Within r2SCAN, the (110) surface of MgTiCo4 (F-43m) (ending in MgTiCo2 over 2 Co) is found to have an E_vac − EF of 4.02 eV.
Within HSE06, the (110) surface plane of half-Heusler TiCoSb (outermost layer TiCoSb, subsurface TiCoSb, from the bulk band edges) is found to have a CBM depth below vacuum of 3.29 eV.
Within r2SCAN, the (110) surface plane of MnPd4 (I4/m) (outermost layer half a layer of Mn, subsurface Pd) is found to have an E_vac − EF of 4.26 eV.
C on O's site in KNa2O(OH) (I4mm) (site 2a at 0 0 0.36) was studied in r2SCAN with HSE06 band edges, where its unpaired-electron count n_unp at a net charge of +2 equals 0.00, its unpaired-electron count n_unp at a net charge of +1 equals 1 and its unpaired-electron count n_unp at a net charge of -1 equals 1.